First-principles data

Formula  Symmetry  Functional  ε″ (interband, 0.5 eV)  ε″ (interband, 0.75 eV)  ε″ (interband, 1 eV)  ε″ (interband, 1.25 eV)  ε″ (interband, 1.5 eV)  ε″ (interband, 2 eV)
Ca2MgSn8  P4/mmm, tetragonal  DFT-r2SCAN  139  78  54  43  36  20